Computed values

polar orthorhombic (Pca21) HfO2 with Ti on 6.25% of the cation sites, (001) film at +2% biaxial strain, one quasi-random Hf30Ti2O64 cell, uniform polarization reversal with the polar and spacer layers swapping roles by r2SCAN+rVV10 → average anion displacement during polarization switching, measured against the cations 0.493 Å, effective charge of an anion over its travel -1.86 e
wurtzite GaN with Mg on 16.7% of the cation sites and Ti on 16.7% of the cation sites, (0001) film at +2% biaxial strain, one quasi-random Ga32Mg8Ti8N48 cell, uniform polarization reversal through the layered hexagonal structure by r2SCAN+rVV10 → average anion displacement during polarization switching, measured against the cations 1.146 Å, effective charge of an anion over its travel -3.10 e
polar orthorhombic (Pca21) HfO2 with Ca on 6.25% of the cation sites and compensating vacancies on 3.12% of the O sites, (111) film at -2% biaxial strain, one quasi-random Hf30Ca2O62 cell, uniform polarization reversal through the tetragonal structure by r2SCAN+rVV10 (remark: the tetragonal structure is distorted) → average anion displacement during polarization switching, measured against the cations 0.513 Å, effective charge of an anion over its travel -1.95 e
O-deficient orthorhombic Pca2_1 ZrO2 with uncompensated vacancies on 3.12% of the O sites, (111) film at -2% biaxial strain, Zr32O62 cell, uniform polarization reversal with the polar and spacer layers swapping roles by r2SCAN+rVV10 → average anion displacement during polarization switching, measured against the cations 0.621 Å, effective charge of an anion over its travel -2.05 e
magnesium- and zirconium-codoped wurtzite AlN, with 16.7% and 16.7% of cation sites occupied, respectively, (0001) film at -2% biaxial strain, one quasi-random Al32Mg8Zr8N48 cell, uniform polarization reversal through the layered hexagonal structure by r2SCAN+rVV10 → average anion displacement during polarization switching, measured against the cations 1.213 Å, effective charge of an anion over its travel -2.93 e
Sc/W co-substituted Pca2₁ Hf0.5Zr0.5O2 (Sc on 6.25% of cation sites, W on 3.12% of cation sites), stress-free, one quasi-random Zr15Hf14Sc2WO64 cell, uniform polarization reversal through the tetragonal structure by r2SCAN+rVV10 → average anion displacement during polarization switching, measured against the cations 0.569 Å, effective charge of an anion over its travel -1.96 e
Pca2₁ ZrO2 with 6.25% Lu on cation sites, compensated by vacancies on 1.56% of O sites, (001) film at 0% biaxial strain, one quasi-random Zr30Lu2O63 cell, uniform polarization reversal through the tetragonal structure by r2SCAN+rVV10 → average anion displacement during polarization switching, measured against the cations 0.537 Å, effective charge of an anion over its travel -1.97 e
Y- and H-doped o-Hf0.5Zr0.5O2 (Pca2₁), Y on 6.25% of cation sites and H on 3.12% of anion sites, stress-free, one quasi-random Hf15Zr15Y2O62H2 cell, uniform polarization reversal with oxygen crossing the cation planes, through Pbcm by r2SCAN+rVV10 → average anion displacement during polarization switching, measured against the cations 0.713 Å, effective charge of an anion over its travel -1.95 e
polar orthorhombic (Pca21) Hf0.5Zr0.5O2 with S on 1.56% of the anion sites, stress-free, one quasi-random Hf16Zr16O63S cell, uniform polarization reversal with the polar and spacer layers swapping roles by r2SCAN+rVV10 → average anion displacement during polarization switching, measured against the cations 0.574 Å, effective charge of an anion over its travel -1.95 e
polar orthorhombic (Pca21) HfO2 with Y on 12.5% of the cation sites and compensating vacancies on 3.12% of the O sites, with the dopants clustered on neighbouring sites, stress-free, Hf28Y4O62 cell, uniform polarization reversal with oxygen crossing the cation planes, through Pbcm by r2SCAN+rVV10 → average anion displacement during polarization switching, measured against the cations 0.777 Å, effective charge of an anion over its travel -2.00 e